{"formula": "amorphous multicomponent oxide with In, Ga and Zn cations in a mole ratio of 1:4:1", "case": "Ga atom (bonded to 4 O at 1.77 to 1.86 Å), pristine structure from quench run 6", "xc": "r2SCAN", "remark": "such values missed their lab check; a learned potential made the glass", "quadrupole coupling C_Q of ⁷¹Ga [MHz]": -21.4, "field-gradient asymmetry η": 0.44}
{"formula": "amorphous InGaO_x (In/Ga = 1/5)", "case": "Ga atom (bonded to 4 O at 1.81 to 1.89 Å) (the higher in coupling of 2 such), pristine structure from quench run 3", "xc": "HSE06 on r2SCAN geometries", "remark": "such values missed their lab check; a learned potential made the glass", "quadrupole coupling C_Q of ⁷¹Ga [MHz]": -18.1}
{"formula": "amorphous In-Ga oxide (In:Ga = 1:2)", "case": "Ga atom (bonded to 4 O; 2.00 Å from the defect) at an O vacancy holding one H (charge -1; as H on metal; the missing O was bonded to 3 Ga; nearest metals Ga at 2.0 Å, Ga at 2.0 Å, Ga at 2.6 Å, In at 3.2 Å and Ga at 3.3 Å)", "xc": "r2SCAN", "remark": "such values missed their lab check; a learned potential made the glass; metals trap two of the electrons, and in HSE06 such forms are almost never as stable as charge +1", "quadrupole coupling C_Q of ⁷¹Ga [MHz]": 32.7, "field-gradient asymmetry η": 0.11}
{"formula": "amorphous GaZnO_x (Ga/Zn = 5/1)", "case": "Ga atom (bonded to 4 O; 2.15 Å from the defect) at an O vacancy (charge 0; the missing O was bonded to 3 Ga; nearest metals Ga at 1.5 Å, Ga at 1.6 Å, Ga at 2.1 Å, Ga at 3.6 Å and Ga at 3.7 Å)", "xc": "LAK on r2SCAN geometries", "remark": "such values missed their lab check; a learned potential made the glass", "quadrupole coupling C_Q of ⁷¹Ga [MHz]": 39.3}
{"formula": "amorphous Ga2O3", "case": "Ga atom (bonded to 4 O; 3.58 Å from the defect) at an O vacancy (charge +2; the missing O was bonded to 2 Ga; nearest metals Ga at 2.5 Å, Ga at 2.9 Å, Ga at 3.2 Å, Ga at 3.4 Å and Ga at 3.6 Å)", "xc": "HSE06 on r2SCAN geometries", "remark": "such values missed their lab check; a learned potential made the glass; includes a lasting rearrangement of the glass", "quadrupole coupling C_Q of ⁷¹Ga [MHz]": -17.6}
{"formula": "amorphous GaZnO_x (Ga/Zn = 2/1)", "case": "Ga atom (bonded to 4 O and 1 H; to 4 O without the defect; 1.79 Å from the defect) at interstitial H (charge -1; as H on metal; nearest metals Zn at 1.6 Å, Ga at 1.8 Å, Ga at 2.9 Å, Zn at 3.1 Å and Zn at 3.2 Å)", "xc": "LAK on r2SCAN geometries", "remark": "such values missed their lab check; a learned potential made the glass; usually not the lowest form at this charge; the sign means little, as η is near 1", "quadrupole coupling C_Q of ⁷¹Ga [MHz]": 11.0}
{"formula": "amorphous In-Ga oxide (In:Ga = 2:1)", "case": "Ga atom (bonded to 5 O; 3.88 Å from the defect) at an O vacancy (charge +2; the missing O was bonded to 4 In; nearest metals In at 2.2 Å, In at 2.4 Å, In at 2.6 Å, In at 2.7 Å and In at 3.5 Å)", "xc": "LAK on r2SCAN geometries", "remark": "such values missed their lab check; a learned potential made the glass", "quadrupole coupling C_Q of ⁷¹Ga [MHz]": 6.3}
{"formula": "amorphous multicomponent oxide with In, Ga and Zn cations in a mole ratio of 2:3:1", "case": "Ga atom (bonded to 5 O; 2.46 Å from the defect) at interstitial H (charge +1; as a hydroxyl; nearest metals Ga at 2.4 Å, Ga at 2.5 Å, Ga at 3.2 Å, Ga at 3.2 Å and In at 3.5 Å)", "xc": "LAK on r2SCAN geometries", "remark": "such values missed their lab check; a learned potential made the glass; includes a lasting rearrangement of the glass; the sign means little, as η is near 1", "quadrupole coupling C_Q of ⁷¹Ga [MHz]": -15.9}
{"formula": "amorphous GaZnO_x (Ga/Zn = 1/2)", "case": "Ga atom (neighbours O at 1.86, 1.88 and 1.89 Å; H at 1.62 Å; nearest metal Zn at 2.93 Å; 1.62 Å from the defect) at an O vacancy holding two H (charge 0; as two H on metals; the missing O was bonded to 1 Ga and 3 Zn; nearest metals Ga at 1.8 Å, Zn at 2.1 Å, Zn at 2.2 Å, Zn at 3.1 Å and Zn at 3.2 Å)", "xc": "LAK on r2SCAN geometries", "remark": "such values missed their lab check; a learned potential made the glass; includes a lasting rearrangement of the glass", "quadrupole coupling C_Q of ⁷¹Ga [MHz]": 11.6, "field-gradient asymmetry η": 0.48}
{"formula": "amorphous GaZnO_x (Ga/Zn = 1/1)", "case": "Ga atom (bonded to 5 O; to 4 O without the defect; 3.92 Å from the defect) at an O vacancy (charge +2; the missing O was bonded to 2 Ga and 2 Zn; nearest metals Ga at 1.9 Å, Zn at 2.2 Å, Zn at 2.3 Å, Ga at 3.3 Å and Zn at 3.6 Å)", "xc": "LAK on r2SCAN geometries", "remark": "such values missed their lab check; a learned potential made the glass; includes a lasting rearrangement of the glass", "quadrupole coupling C_Q of ⁷¹Ga [MHz]": 18.6}
{"formula": "amorphous In-Ga-Zn oxide (In:Ga:Zn = 3:2:1)", "case": "Ga atom (bonded to 5 O; 3.91 Å from the defect) at an O vacancy holding two H (charge +2; as one H on metal and a hydroxyl; the missing O was bonded to 2 In and 2 Ga; nearest metals Ga at 1.7 Å, In at 2.3 Å, In at 2.4 Å, Ga at 2.6 Å and In at 3.5 Å)", "xc": "r2SCAN", "remark": "such values missed their lab check; a learned potential made the glass", "quadrupole coupling C_Q of ⁷¹Ga [MHz]": -10.8, "field-gradient asymmetry η": 0.32}
{"formula": "amorphous multicomponent oxide with In, Ga and Zn cations in a mole ratio of 1:2:1", "case": "Ga atom (with a share of the trapped electrons; neighbours O at 1.88, 1.97 and 2.03 Å; nearest metal Zn at 2.71 Å; 1.57 Å from the defect) at an O vacancy (charge 0; the missing O was bonded to 1 In, 1 Ga and 1 Zn; nearest metals Ga at 1.6 Å, Zn at 1.8 Å, In at 2.5 Å, Zn at 3.2 Å and Ga at 3.3 Å)", "xc": "HSE06 on r2SCAN geometries", "remark": "such values missed their lab check; a learned potential made the glass", "quadrupole coupling C_Q of ⁷¹Ga [MHz]": -27.3, "field-gradient asymmetry η": 0.56}
{"formula": "amorphous multicomponent oxide with In, Ga and Zn cations in a mole ratio of 1:3:2", "case": "Ga atom (neighbours O at 1.78, 1.83, 1.84 and 1.96 Å; nearest metal Ga at 2.79 Å; 3.25 Å from the defect) at an O vacancy (charge +2; the missing O was bonded to 3 Ga; nearest metals Ga at 1.9 Å, Ga at 2.1 Å, Ga at 2.4 Å, Ga at 3.3 Å and Ga at 3.3 Å)", "xc": "r2SCAN", "remark": "such values missed their lab check; a learned potential made the glass; includes a lasting rearrangement of the glass", "quadrupole coupling C_Q of ⁷¹Ga [MHz]": 31.0, "field-gradient asymmetry η": 0.53}